Simulation summary

Q: What does r2SCAN give for glassy W-Ti (22 at.% Ti, balance W) (remark: a learned potential made the glass; some cells are partly ordered; this method failed its lab check)?
A: The total thermal conductivity at 300 K is 5.52 W/(m K), the electronic thermal conductivity at 300 K is 5.01 W/(m K) and the vibrational thermal conductivity at 300 K is 0.51 W/(m K).